Computed values

Formula & Space group & System & Functional & Result \\
\hline
Al5Ba5Pb & P-6m2, hexagonal & - & r2SCAN & plasma energy ħω_p 2.3 eV; root mean square electron velocity on the Fermi surface 0.52 ×10⁶ m/s; D(E_F) including both spins 0.24 per eV per atom; electron–phonon coupling constant λ 0.31; transport e-ph coupling strength (λ_tr) 0.32; λ_tr-weighted median phonon energy 10 meV \\
PtSb2Zr6 & P-62m, hexagonal & - & r2SCAN & plasma energy ħω_p 3.2 eV; root mean square electron velocity on the Fermi surface 0.36 ×10⁶ m/s; D(E_F) including both spins 0.67 per eV per atom; electron–phonon coupling constant λ 0.41; transport e-ph coupling strength (λ_tr) 0.44; λ_tr-weighted median phonon energy 16 meV \\
AgIn4MnS8 & R3m, rhombohedral & at a temperature of 300 K & r2SCAN & cutoff frequency for 50% of the phonon heat transport 28 cm-1; cutoff frequency for 90% of the phonon heat transport 99 cm-1 \\
ordered ZnTe0.5Se0.5 & P-4m2, tetragonal & free holes & HSE06+SOC & absolute Seebeck coefficient S(T = 600 K) at doping level N = 1e+18 cm⁻³ 532 uV/K; absolute Seebeck coefficient S(T = 600 K) at doping level N = 1e+19 cm⁻³ 341 uV/K; absolute Seebeck coefficient S(T = 600 K) at doping level N = 1e+20 cm⁻³ 180 uV/K; absolute Seebeck coefficient S(T = 600 K) at doping level N = 1e+21 cm⁻³ 68 uV/K \\